Simulation summary

formula & space group & theory & enthalpy of formation [eV atom⁻¹] \\
\hline
Hf2TiSiGe & Pmc21 & PBEsol & -0.81 \\